Calculated properties

Formula & Symmetry & Case & Method & Remark & Result \\
\hline
bare Cu(111) versus amorphous SiO2 with 4.1 OH per nm² & - & initial uptake of tetrakis(ethylmethylamido)hafnium after the inhibitor acetylacetone (enol) (100 Pa; a layer with a one-molecule gap in each cell wherever it stays), precursor at 10 Pa & transition-state theory on rev-vdW-DF2//r²SCAN+rVV10 (no better than guessing on published processes) & this method missed its lab check on sticking probabilities; first steps on ideal surfaces, not a film's selectivity; one patch of a glass that a learned potential made; the slab has a lower form; this approach missed its lab check on selectivity; uptake on Cu(111) is rough; uptake on SiO2 may be too high & log10 of the Cu(111)/SiO$_{2}$ uptake rate ratio at 150 °C 0.0; log10 of the Cu(111)/SiO$_{2}$ uptake rate ratio at 250 °C -0.4; log10 of the Cu(111)/SiO$_{2}$ uptake rate ratio at 350 °C -1.5 \\
α-cristobalite SiO$_{2}$(101) surface with 4.9 single silanol groups per nm² & - & surface O atom (bonded to Si, and to Si of the adsorbate; 0.1 Å above the adsorbate-free surface's top heavy atom) beside the adsorbed product of the step O-SiH2(NEt2)* + NH3 → O-SiH2(NH2)* + HNEt2 (earlier: SiH2(NEt2)2 binds at O-H and loses NEt2 as HNEt2), adsorbate coverage of 0.61 per nm² & r²SCAN ΔSCF on r²SCAN+rVV10 geometries & its lab check passed, but had no case like this; the product may have lower forms & binding energy E$_{b}$ of the oxygen 1s level with respect to the vacuum level of the surface without adsorbates (calibrated to one measured line) 538.01 eV; O 1s relative binding energy (substrate line set to zero) 0.04 eV; initial-state contribution to the O 1s core-level shift relative to the substrate peak -0.09 eV; final-state component of the O 1s CLS (referenced to the substrate line) 0.13 eV \\
NH$_{2}$NH on Ir(111) with 1.2 preadsorbed MeCp ligands per nm² & - & A = 1.61 nm² & r²SCAN+rVV10//rev-vdW-DF2 & the same calculation in rev-vdW-DF2 missed its lab check on clean surfaces & E$_{f}$ (vs. NH$_{3}$(g), H$_{2}$(g)) 0.62 eV \\
am-InGaZnO$_{4}$ & - & O atom (bonded to 1 In, 1 Ga and 2 Zn; 3.97 Å from the defect) at an O vacancy holding one H (charge -1; as H on metal; the missing O was bonded to 2 Ga and 1 Zn; nearest metals Zn at 1.6 Å, Ga at 1.8 Å, Ga at 1.9 Å, Zn at 3.2 Å and In at 3.3 Å) & r2SCAN & not checked against measurements; a learned potential made the glass; it may ionize in a larger cell; metals trap two of the electrons, and in HSE06 such forms are almost never as stable as charge +1; without the cell's charged background, about 0.2 eV higher per unit of positive charge; with the core hole its sign may differ & O 1s binding energy shift in the initial-state approximation, relative to the O mean in the pristine film 0.10 eV; initial-state chemical shift of the O 1s XPS binding energy from the same atom's defect-free value -0.07 eV \\
bcc molybdenum with its (100) face coated by a thin layer of melt-quenched TiN & - & 44×10¹⁴ atoms/cm² in the layer, 2-sample average, 159 Å² lateral cell & r2SCAN & not checked against measurements; a learned potential made the layer; the bare face reconstructs in this cell; so thin a layer can crystallize, which makes the result depend on the cell; a lower electronic state was found but not used & k∥-conserving fraction of electron reflection 0.46; R$_{inter}$ (fraction of electrons reflected into another band) 0.38 \\
OH-terminated amorphous Al$_{2}$O$_{3}$ (7.2 OH nm⁻²) & - & WCl5 adsorbed on a full inhibitor layer of acetylacetone (enol) (bound by Hacac + OH* → C5H7O2* + H2O; 3.6 per nm²), supercell area of 1.11 nm² & transition-state theory on r²SCAN+rVV10 & not checked against measurements; one patch of a glass that a learned potential made; the slab has a lower form; with estimated vibrations & Arrhenius activation energy of molecular desorption at 400 °C 0.53 eV; log10 of the pre-exponential factor for molecular desorption in s⁻¹ at 400 °C 16.7; log10 of the rate constant for non-dissociative desorption in s⁻¹ at 250 °C 11.6; log10 of the rate constant for non-dissociative desorption in s⁻¹ at 400 °C 12.7 \\
clean stepped Si(001)-2×1 with rebonded SB steps & - & reaction H2O(g) → OH* + H* (dissociative adsorption) at the two atoms of the upper terrace's last dimer (bare Si and bare Si), surface supercell of 4.73 nm² & RPBE//r²SCAN+rVV10 & not checked against measurements; the steps were kept buckled, though a level form with spins is lower in some methods & E$_{ads}$ of the unreacted molecule (negative = bound) -0.48 eV; reaction energy from separated reactants to product -2.06 eV \\
bare monoclinic HfO2(001) & - & intact adsorbed acetic acid, coverage 0.95 per nm² & r²SCAN on r²SCAN+rVV10 geometries & the surface is metastable, as it has a lower form; at best metastable, as a reacted form is lower; a bond of the surface opens & adsorbate-induced vacuum level shift relative to the adsorbate-free surface -0.29 eV \\
the gas-phase dissociation IrF2(NH2) → IrF(NH2) + F & - & - & r²SCAN-D4//ωB97X-D3(BJ) & not checked against measurements; a ground state's spin is unsure & 0 K bond dissociation energy 3.91 eV \\
cluster of 4 Ru atoms on a MoSe$_{2}$ monolayer & - & putative global minimum, unreacted with the surface & r²SCAN+rVV10 & this method missed its lab check; rests on an intact structure that is metastable against reacting with the surface & E_2 + E_2 − E$_{N}$ (adsorbed clusters, N the total number of atoms) 3.55 eV \\
amorphous In-Ga-Zn oxide (In:Ga:Zn = 1:3:6) & - & O atom (neighbours Ga at 1.90 Å (which has 4 O), Zn at 1.96 Å (3 O), Zn at 2.03 Å (5 O), Zn at 2.07 Å (3 O); 2.93 Å from the defect) at an O vacancy (charge 0; the missing O was bonded to 1 Ga and 3 Zn; nearest metals Ga at 1.6 Å, Zn at 1.6 Å, Zn at 1.9 Å, Zn at 2.5 Å and Zn at 3.3 Å) & LAK with a full core hole on r²SCAN geometries & such values missed their lab check; a learned potential made the glass & chemical shift of the O K absorption edge onset vs. the same atom with the defect absent -0.34 eV; O K-edge absorption centroid shift relative to the same atom without the defect 0.06 eV \\
gaseous TaCl5(py) & - & name: pentachloro(pyridine)tantalum & ωB97X-D3(BJ) & - & zero-point energy E$_{ZP}$ 2.699 eV \\
gas-phase dissociation Ir(thd)(CO)⁻ → Ir(CO)⁻ + thd & - & thd: 2,2,6,6-tetramethyl-3,5-heptanedionato & ωB97M-V//ωB97X-D3(BJ) & not checked against measurements & reaction energy for dissociation at 0 K 4.37 eV \\
splitting of surface-bound cyclo[C(CC)CCH(O)CCHCH] into the adsorbed fragments cyclo[CCCH(O)CCHCH] and C2 on molybdenum (111) & - & - & optB88-vdW//rev-vdW-DF2 & the same calculation in rev-vdW-DF2 missed its lab check; the saddle has no imaginary mode on a rigid slab; the barrier may be too low, as DFT didn't follow the whole path & activation barrier relative to the adsorbed reactant 0.93 eV \\
surface reaction CH$_{2}$CH(ad) → CH$_{2}$(ad) + CH(ad) on Si-terminated MoSi$_{2}$(10$\bar{1}$1) (hexagonal phase) & - & - & rev-vdW-DF2 & this method missed its lab check & activation barrier relative to the adsorbed reactant 1.01 eV \\
the gas-phase ion-pair formation e⁻ + SbBr → Sb⁺ + Br⁻ + e⁻ & - & - & ωB97M-V//ωB97X-D3(BJ) & not checked against measurements; an atom's spin-orbit lowering may be too small & reaction threshold energy from thermochemistry at 0 K 7.93 eV \\
Ti substituting for one Al atom in the top layer of Al/Ni-terminated NiAl(110) & - & - & r²SCAN+rVV10 on rescaled rev-vdW-DF2 geometries & the same calculation in rev-vdW-DF2 missed its lab check on pure metals & substitutional formation energy E$_{form}$ (Ti supplied by solid titanium, Al removed to solid aluminum) 0.52 eV; energy of segregation from the corresponding site 4.2 Å deep to this site (negative if favorable) 0.03 eV \\
16-formula-unit anatase TiO$_{2}$ cell containing 2 Lu_Ti and 1 oxygen vacancy (V_O) & - & lowest-energy configuration found, zero stress, space group P1 & PBEsol & not checked against measurements & frequency of the lowest optical mode at Γ in the 47-atom cell without LO-TO splitting 53 1/cm; highest zone-centre optical phonon frequency in the 47-atom cell without LO-TO splitting 871 1/cm \\
the gas-phase reaction AlMe3(thf) → AlMe3 + THF & - & thf: tetrahydrofuran & r²SCAN-D4//PBE0-D3(BJ) & this method missed its lab check & ΔH$_{diss}$(298 K) of the bond 95.3 kJ mol⁻¹ \\
Cu & Fm$\bar{3}$m & Mg substituting for Cu at the unstable stacking fault for 1/6[11$\bar{2}$] slip on (111) & RPBE on r²SCAN geometries & not checked against measurements & ΔE$_{seg}$ (site adjacent to the fault plane, nearest position, negative = segregation favored) -0.064 eV \\
SiBr$_{4}$(ads) on Mo$_{3}$Si(110) with Si termination & - & - & r²SCAN+rVV10//rev-vdW-DF2 & the same calculation in rev-vdW-DF2 missed its lab check on binding energies & harmonic Gibbs free energy of adsorption at 10 Pa and 200 °C 0.60 eV; harmonic Gibbs free energy of adsorption at 10 Pa and 300 °C 0.85 eV; harmonic Gibbs free energy of adsorption at 10 Pa and 400 °C 1.09 eV \\
splitting of CH$_{3}$NC(CH$_{3}$)(O)NCH$_{3}$* into co-products CH$_{3}$NC(CH$_{3}$)O* and CH$_{3}$N* on the (111) face of rhodium & - & - & RPBE//rev-vdW-DF2 & not checked against measurements & energy of reaction with all species adsorbed separately -2.16 eV \\
BuOH adsorbed on bare Cu2O(111) & - & molecular adsorption, coverage 0.81 nm⁻² & r²SCAN+rVV10 & - & substrate deformation energy E$_{def}$,sub 0.42 eV; adsorbate strain energy (distortion/interaction analysis) 0.05 eV; interaction energy between the deformed adsorbate and the deformed surface -1.98 eV; nonlocal dispersion component of E$_{ads}$ -0.38 eV \\
the reaction Ru(acac)3(g) + 3 HCHO(g) → Ru(s) + 27/4 C2H4(g) + 9/2 CO2(g) & - & acac: acetylacetonate & rev-vdW-DF2 & this method missed its lab check, putting depositions too far uphill & ZPE-uncorrected reaction energy (electronic energies only) 0.74 eV; reaction free energy at 200 °C with each gas at 1 bar -4.83 eV; reaction free energy at 300 °C with each gas at 1 bar -5.91 eV; reaction free energy at 400 °C with each gas at 1 bar -6.97 eV \\